Computed values

| Crystal | Case | Method | Mean C-W bond length to the surface [angstrom] | Mean net Bader charge of the largest adsorbed fragment per molecule [e] | Inhibitor-induced change in the dipole moment of the cell, relative to the uninhibited surface, positive if its positive end points away from the surface [e Å] |
|---|---|---|---|---|---|
| bare W(110) surface | inhibitor layer of C6H6 (bound by C6H6 → C6H5* + ½ H2), 1.48 nm² cell, 0.7 molecules per nm² | r2SCAN+rVV10 | 2.36 | -1.25 | 0.42 |